DFT results

A neutral Cu interstitial in Sc2Te3 in P-1 (30-atom cell, Te-rich) was studied in DFT (LDA) (remark: doubtful: it includes the strain energy of another functional's geometry), where its defect formation enthalpy ΔHf equals 0.38 eV.

A neutral oxygen interstitial in SrRu2GeP in #107 (relative to the pure elements, supercell of 25 atoms) was studied in optB88-vdW (remark: doubtful: it includes the strain energy of another functional's geometry), where its defect formation enthalpy ΔHf equals -2.91 eV.

A neutral aluminum vacancy (site 4 of 4) in Sc3HfAl8 in #8 (relative to the pure elements, supercell of 36 atoms) was studied in DFT (r2SCAN), where its defect formation enthalpy ΔHf equals 2.21 eV.

A neutral ruthenium vacancy in MgRuFeP2 in #119 (relative to the pure elements, supercell of 25 atoms) was studied in hybrid DFT (HSE06) (remark: doubtful: it includes the strain energy of another functional's geometry), where its defect formation enthalpy ΔHf equals 1.79 eV.

Within DFT (LDA), a neutral vanadium vacancy (site 2 of 2) in Ta3NbV2C6 in #99 (relative to the pure elements, supercell of 48 atoms) (remark: doubtful: it includes the strain energy of another functional's geometry) is found to have a defect formation enthalpy ΔHf of 4.79 eV.

Within hybrid DFT (HSE06), a neutral tellurium vacancy in MgPd5Te in #123 (relative to the pure elements, supercell of 28 atoms) (remark: doubtful: it includes the strain energy of another functional's geometry) is found to have a defect formation enthalpy ΔHf of 3.73 eV.

A neutral iridium vacancy (site 4 of 4) in V2Ir9Cu in #123 (relative to the pure elements, supercell of 48 atoms) was studied in PET-OMAD-S (machine-learned potential), where its defect formation enthalpy ΔHf equals 2.28 eV.

A neutral tin vacancy in Ag2SnSiTe4 in #42 (relative to the pure elements, supercell of 32 atoms) was studied in DFT (r2SCAN), where its defect formation enthalpy ΔHf equals 0.86 eV.

Within hybrid DFT (HSE06), a neutral vanadium-on-tantalum antisite (site 2 of 2) in Ta3VN4 in #187 (relative to the pure elements, supercell of 32 atoms) (remark: doubtful: it includes the strain energy of another functional's geometry) is found to have a defect formation enthalpy ΔHf of 0.18 eV.

Within r2SCAN+D3(BJ)-ATM, a neutral Se vacancy in Sr4GeSeI2 in P2/m (32-atom cell, from the pure elements) is found to have a defect formation enthalpy ΔHf of 5.09 eV.

Within hybrid DFT (HSE06), a neutral titanium-on-zirconium antisite in ZrTiNb2N4 in #156 (relative to the pure elements, supercell of 32 atoms) (remark: doubtful: it includes the strain energy of another functional's geometry) is found to have a defect formation enthalpy ΔHf of 0.10 eV.

A neutral Mn interstitial in Sc2TiMnSi2 in P-4m2 (24-atom cell, from the pure elements) was studied in DFT-PBEsol (remark: doubtful), where its defect formation enthalpy ΔHf equals 1.91 eV.

Within DFT-PBEsol, a neutral bromine vacancy in Rb4PbBr6 in #167 (relative to the pure elements, supercell of 44 atoms) is found to have a defect formation enthalpy ΔHf of 3.28 eV.

A neutral hafnium self-interstitial in HfPt2O6 in #162 (relative to the pure elements, supercell of 27 atoms) was studied in OFR2 (remark: doubtful: it includes the strain energy of another functional's geometry), where its defect formation enthalpy ΔHf equals -2.95 eV.

Within rVV10, a neutral tellurium vacancy (site 3 of 4) in W2TiMoTe8 in #1 (relative to the pure elements, supercell of 24 atoms) is found to have a defect formation enthalpy ΔHf of 2.81 eV.

A neutral Mn vacancy in Ca2MnRh3 in R-3m (36-atom cell, from the pure elements) was studied in hybrid DFT (HSE06) (remark: doubtful: it includes the strain energy of another functional's geometry), where its defect formation enthalpy ΔHf equals 1.88 eV.